Simulation summary

an isolated Zr⁰–Ba⁰ atom pair (lowest unrestricted SCF solution located) was studied in scalar-relativistic r2SCAN, where its net number of unpaired spins (2.6 Å apart) equals 4. Interstitial Mo in HfSiO4 in I41/amd was studied in HSE (remark: a lower state may be missing; less sure for a partly filled d or f shell; the host's gap may be too narrow; this method missed its lab check), where its transition level above valence band (+1/0) equals 5.05 eV, its transition level below conduction band (+1/0) equals 2.17 eV, its transition level above valence band (0/-2) equals 5.70 eV, its transition level below conduction band (0/-2) equals 1.51 eV, its transition level above valence band (-2/-4) equals 6.36 eV and its transition level below conduction band (-2/-4) equals 0.85 eV. ZrO₂ in the polar orthorhombic Pca2_1 phase ((111) film, +2% biaxial strain, homogeneous switching via Pbcm with O crossing the cation planes) was studied in HSE06 on r2SCAN+rVV10 geometries (remark: not checked against measurements), where its switching barrier equals 182.6 meV per formula unit. Within rev-vdW-DF2 on r2SCAN+rVV10 geometries, a single Al atom on free-standing graphene with a mono-H-terminated divacancy (4 rim atoms, one H each) (remark: not checked against measurements) is found to have a barrier to pass through the sheet from where it lands of 1.74 eV. Mn on Al's site in InAl7N8 in Cm (an ordered alloy, on the 4b site with 4 N neighbours at a mean 1.90 Å) was studied in r2SCAN with HSE06 band edges (remark: this method missed its lab check on levels), where its zero phonon line (hole capture at charge -1) equals 2.59 eV, its relaxation energy (hole capture at charge -1) equals 0.67 eV, its mean phonon energy (hole capture at charge -1) equals 70 meV, its lower bound on the Huang Rhys factor (hole capture at charge -1) equals 9.5, its classical barrier to nonradiative capture (hole capture at charge -1) equals 1.38 eV and its emission width at 300 K (hole capture at charge -1) equals 0.54 eV. Within r2SCAN+rVV10, a free-standing (001) film of 6 cation layers cut from β (C2/m) Ga2O3 (indexed on a 12.2 × 3.0 × 5.8 Å cell, 2×1 cell, with 2 HCl taken up on each face per 37 Å² cell) (remark: not checked against measurements) is found to have a mean bond length in cation layer 1 (counted from the surface, mean of both faces) of 1.963 Å, a mean bond length in cation layer 2 (counted from the surface, mean of both faces) of 1.931 Å and a mean bond length in cation layer 3 (counted from the surface, mean of both faces) of 1.931 Å. The reaction O-H* + Ru(tmm)(CO)3 → O-Ru(CO)3(tmm·H)* (Ru(tmm)(CO)3 = tricarbonyl(trimethylenemethane)ruthenium) at a full inhibitor layer of (dimethylamino)dimethyl(octyl)silane (bound by SiMe2(nOct)(NMe2) + H* → SiC10H23* + C2H7N; 0.7 per nm²) on methylated a-SiO₂ (SiOCH model) with 2.8 Si-CH₃ and 1.4 OH per nm² (1.45 nm² of surface per supercell) was studied in r2SCAN+rVV10 (remark: one patch of a glass that a learned potential made; the slab may have a lower form), where its Bader charge of the reacting O atom at the transition state equals -1.45 e, its Bader charge of the reacting H atom at the transition state equals 0.51 e, its Bader charge of the reacting Ru atom at the transition state equals 0.99 e and its Bader charge of the reacting C atom at the transition state equals -0.18 e. A Ga atom (with a share of the trapped electrons; neighbours O at 1.84, 1.84 and 1.86 Å; nearest metal In at 2.57 Å; 3.54 Å from the defect) at interstitial H (charge -1; as a hydroxyl; nearest metals Zn at 2.6 Å, Zn at 2.7 Å, Zn at 2.8 Å, In at 2.9 Å and In at 3.3 Å) in amorphous InGaZnO₄ cooled from the melt at 270 K/ps was studied in r2SCAN ΔSCF (remark: not checked against measurements; a learned potential made the glass; metals trap two of the electrons, and in HSE06 such forms are almost never as stable as charge +1; includes a lasting rearrangement of the glass; without the cell's charged background, about 0.2 eV higher per unit of positive charge), where its core-level Ga 2p binding-energy shift (relative to its element's mean in the defect-free film) equals -0.71 eV. Within PBEsol ΔSCF on r2SCAN+rVV10 geometries, an F atom (bonded to Al and Ru of the surface) of reacted ClF3 (split into Cl (on Al and Ru), F (on Al and Ru) and 2 × F (on Al)) on bare RuAl(110) surface (θ = 1.00 nm⁻²) (remark: not checked against measurements; other products may be lower) is found to have a core-level F 1s binding-energy shift (relative to F bonded to Cl in gaseous ClF3, the mean over its unlike such atoms, after adding the adsorbate-free surface's work function) of -4.15 eV. Within PBEsol on rescaled r2SCAN geometries, an unsupported (112) film with a thickness of 1.09 nm, made of niobium phosphide in I4₁md (10-atomic-layer slab, asymmetrically terminated, topmost layer Nb) (remark: this method missed its lab check on elements' work functions) is found to have a work function (mean of the top and bottom faces) of 4.14 eV. a Si dangling bond (backed by three O) with added H near the interface of SiO2 on Si(001) (model 2) (in the amorphous SiO₂, 2.6 Å away from interface 1) was studied in HISS (remark: one site in one model; a lower structure may be missing; the same calculation in HSE06 missed its lab check), where its passivation reaction energy (negative if exothermic) exchanging atoms with H2 molecules (Fermi level at mid-gap of Si) equals -2.06 eV. V_Si at the Ca-terminated (010) surface of CrB-type CaSi (ideal bulk truncation, energetically most favorable termination) was studied in r²SCAN (remark: not checked against measurements; uses lower magnetic states in which it wasn't relaxed), where its Vineyard attempt frequency (along [001]) equals 26 THz and its magnitude of the saddle's imaginary frequency (along [001]) equals 2.6 THz. Within ωB97M-V//ωB97X-D3(BJ), gaseous GaMe3(OH2) (name: aquatrimethylgallium) is found to have a change in the cation's energy on relaxing from the neutral's geometry of -1.16 eV. Within r2SCAN+rVV10, the reaction Si-O + CH3OH → Si-OCH3 + H-O of one molecule with one Si-O bond in Si₂₇C₁₈O₄₅H₅₄ model of organosilicate glass (SiCOH) with a methyl-to-silicon ratio of 2:3 (single typical site: bond length 1.62 Å, Si under attack with 4 O neighbors, departing O with 2 Si neighbors and a bond angle of 139°) (remark: this method missed its lab check on reaction energies; the glass is a bond-switching model) is found to have a free energy of reaction (each gas at 1 bar, 25 °C) of 0.61 eV, a free energy of reaction (each gas at 1 bar, 400 °C) of 1.28 eV and a free energy of reaction (each gas at 1 bar, 900 °C) of 2.11 eV. Within RPBE, indium phosphide in F4̄3m (relaxed [100] tensile loading at a fixed hydrostatic pressure of 8 GPa, with the pressurized crystal as the stress and strain reference) (remark: past the first instability in r2SCAN) is found to have a true tensile stress (at 20% tensile strain) of 15.1 GPa, a true tensile stress (at 22.5% tensile strain) of 16.9 GPa, a true tensile stress (at 25% tensile strain) of 18.5 GPa, a true tensile stress (at 27.5% tensile strain) of 19.5 GPa, a true tensile stress (at 30% tensile strain) of 20.0 GPa and a true tensile stress (at 32.5% tensile strain) of 19.7 GPa. Within r2SCAN+rVV10//rev-vdW-DF2, the reaction Ni(CH2CHCH2)(Cp)* → Ni(CH2CHCH)(Cp)* + H* on Ni/Si-terminated NiSi(111) (remark: this method puts whole depositions too far uphill) is found to have a reaction energy (each species adsorbed separately) of -1.83 eV. Within r2SCAN+rVV10, a tetragonal P4mm PbZr₀.₅Ti₀.₅O₃(001) ferroelectric capacitor with Ag(001) electrodes under short-circuit boundary conditions (17 cation planes thick, ending in PbO, ordered alloy, fcc Ag strained to fit the film, single domain, at the interface that the polarization points away from) (remark: not checked against measurements; an interface reacted) is found to have an areal density of contacts from the film's O to the electrode's Ag of 12.6 per nm², a shortest length of contacts from the film's O to the electrode's Ag of 2.43 Å, a mean length of contacts from the film's O to the electrode's Ag of 2.43 Å, an areal density of contacts from the film's Pb to the electrode's Ag of 25.2 per nm², a shortest length of contacts from the film's Pb to the electrode's Ag of 3.21 Å and a mean length of contacts from the film's Pb to the electrode's Ag of 3.21 Å. An O atom (neighbours Ga at 1.91 Å (which has 5 O), Zn at 1.94 Å (4 O), In at 2.07 Å (6 O)) in amorphous oxide with a metal composition of In:Ga:Zn = 2:1:2 (pristine structure from quench run 1) was studied in r2SCAN ΔSCF (remark: not checked against measurements; a learned potential made the glass), where its core-level O 1s binding-energy shift (relative to its element's mean in the defect-free film) equals -0.21 eV. Within DD-PBE0 on HSE06 geometries, a Sb dopant on a Si site (Sb(Si)) in sinoite (disilicon dinitride oxide) (charge state 0, total spin 1/2, approximate point group C1) is found to have a net spin on all the N atoms of 0.35 electrons, a net spin on all the O atoms of 0.25 electrons, a net spin on all the Sb atoms of 0.38 electrons and a net spin on all the Si atoms of 0.02 electrons. CHCHCHC adsorbed on Ru(0001) already carrying 11.8 O adatoms per square nanometre (slab area 1.02 × 10⁻¹⁴ cm² per cell) was studied in RPBE//rev-vdW-DF2 (remark: the same calculation in rev-vdW-DF2 missed its lab check on clean surfaces), where its formation energy (against CH4(g) and H2(g)) equals 7.20 eV and its change in adsorption energy from the clean surface (positive if weaker) equals 2.63 eV. Within harmonic transition-state theory on r2SCAN+rVV10//rev-vdW-DF2, the formation of RhF₂* and CH₃CH(CH₂)CH₃* from Rh(CH₃CH(CH₂)CH₃)F₂* on RhAl(110) terminated by both Al and Rh atoms (remark: the same calculation in rev-vdW-DF2 missed its lab check on barriers; no saddle, as the path falls straight to the products) is found to have a log10 of the forward rate constant in s⁻¹ (200 °C) of 3.7, a log10 of the forward rate constant in s⁻¹ (300 °C) of 5.2, a log10 of the forward rate constant in s⁻¹ (400 °C) of 6.3 and a log10 of the backward rate constant in s⁻¹ (300 °C, per site at unit coverages) of 9.0. dissociative ionization of gaseous InClBr₂ into InClBr + Br⁺ + 2 e⁻ by electron impact was studied in PBE0-D3(BJ)//ωB97X-D3(BJ) (remark: not checked against measurements), where its thermochemical threshold energy at 0 K equals 14.87 eV. A Zn atom (bonded to 4 O; 2.87 Å from the defect) at an O vacancy (charge +2; the missing O was bonded to 2 In and 1 Zn; nearest metals In at 2.1 Å, Zn at 2.2 Å, In at 2.3 Å, Zn at 2.9 Å and In at 2.9 Å) in amorphous indium zinc oxide with an atomic In:Zn ratio of 1:1 was studied in r²SCAN (remark: such values missed their lab check; a learned potential made the glass), where its quadrupole coupling C_Q of ⁶⁷Zn equals 17.3 MHz and its field-gradient asymmetry η equals 0.11. Within r²SCAN, an O atom (bonded to 2 In and 1 Ga at 1.86 to 2.26 Å) in amorphous In-Ga-Zn oxide (In:Ga:Zn = 2:1:1) (defect-free, quenched sample 7) (remark: such values missed their lab check; a learned potential made the glass) is found to have a quadrupole coupling C_Q of ¹⁷O of 5.31 MHz and a field-gradient asymmetry η of 0.28. Within DD-PBE0 on HSE06 geometries, a substitutional Fe impurity (Fe(Si)) in silicon (charge 0, spin 2, about Cs symmetry, nucleus: Si with 4 Si at 2.33 to 2.36 Å, 3.9 Å from the atom with the most spin, mean of 2 alike) is found to have a net spin on the atom (in its Voronoi cell) of 0.030 electrons. water attack on cluster-modeled GaAs (Ga(OH)₂(H₂O)-AsH₂) with Ga-As bond rupture in aqueous solution (hydrolysis in pure water, 2 additional explicit water molecules) was studied in LC-ωPBE-D3(BJ)/SMD//B3LYP-D4 (remark: this method missed its lab check; the change with temperature is unreliable; the metal has fewer neighbors than in many solids, so may react far more easily than its film; the metal may hold too few waters; ωB97M-V's barriers on metals are below measured ones), where its log10 of the Eyring rate per bond in s⁻¹ (80 °C, in pure water) equals 1.7 and its log10 of the Eyring rate per bond in s⁻¹ (160 °C, in pure water) equals 2.0. A P dopant on an O site (P(O)) in monoclinic hafnium oxide in P2₁/c (oxygen site having 4 hafnium neighbours, mean distance 2.20 Å, excess of spin-up over spin-down worth 0 μB at charge +3 and 1 μB at charge +2, charge +2 relaxed to a metastable form) was studied in r²SCAN (remark: it has rearranged away from the named sites; one charge is never the lowest (negative U)), where its mass-weighted displacement ΔQ between the charge states (+3/+2) equals 3.30 amu^½ Å and its largest displacement of an atom between the charge states (+3/+2) equals 0.22 Å. Within transition-state theory on r2SCAN+rVV10, the reaction [C2H3O2]* + Mo(CO)6 → [C2H3O2]Mo(CO)5* + CO at a full inhibitor layer of acetic acid (bound by AcOH + OH* → C2H3O2* + H2O; 5.4 per nm²) on OH-terminated amorphous Al₂O₃ (7.2 OH nm⁻²) (lateral cell area 1.11 nm², under 10 Pa of gas) (remark: not checked against measurements; one patch of a glass that a learned potential made; the reference layer relaxed to a lower form; the slab has a lower form; with estimated vibrations) is found to have a log10 of the net rate per site in s⁻¹, ignoring competing reactions (150 °C) of -8.9, a log10 of the net rate per site in s⁻¹, ignoring competing reactions (250 °C) of -7.1 and a log10 of the net rate per site in s⁻¹, ignoring competing reactions (350 °C) of -5.8. Within HSE, the N-H pair (Nᵢ–Hᵢ) in aluminum nitride (charge +1, spin 1/2, about C1 symmetry, nucleus: Al with 4 N at 1.85 to 1.87 Å, 1.85 Å from the atom with the most spin) is found to have a quadrupole coupling eQVzz/h of ²⁷Al of 7.11 MHz, a field-gradient asymmetry η of 0.27, a net spin on the atom (in its Voronoi cell) of -0.001 electrons, a net s spin on the atom (in its PAW sphere) of -0.003 electrons, a net p spin on the atom (in its PAW sphere) of -0.006 electrons and a net d spin on the atom (in its PAW sphere) of 0.003 electrons. Within HSE06 on r2SCAN geometries, an In atom (bonded to 6 O; 3.07 Å from the defect) at an O vacancy holding two H (charge +2; as one H on metal and a hydroxyl; the missing O was bonded to 2 In, 1 Ga and 1 Zn; nearest metals Ga at 1.9 Å, Zn at 2.4 Å, In at 2.7 Å, In at 3.0 Å and In at 3.7 Å) in amorphous oxide with a metal composition of In:Ga:Zn = 3:2:1 (remark: such values missed their lab check, which had only other elements; a learned potential made the glass; the sign means little, as η is near 1) is found to have a quadrupole coupling C_Q of ¹¹⁵In of 309 MHz. Within r2SCAN+rVV10, an adatom of H on free-standing monolayer WS2 (2H) under 2% biaxial compression (remark: such values missed their lab check) is found to have a transition level above valence band (0/-1) of 1.82 eV, a transition level below conduction band (0/-1) of 0.29 eV and a transition level relative to the vacuum level (0/-1) of -4.05 eV. Within r²SCAN, the (0001) extrinsic stacking fault in beryllium in P6₃/mmc (remark: not checked against measurements) is found to have a fault energy of 835 mJ/m² and a fault energy before relaxation of 883 mJ/m².